Calculated properties

monoclinic MgZnV₂O₆ (Cm) was studied in r2SCAN+U, where its N_V (300 K) equals 3.4e+20 cm^-3, its splitting between the top valence band and the next same-spin band equals 0.09 eV and its absolute energy difference between the majority- and minority-spin VBMs equals 1.57 eV.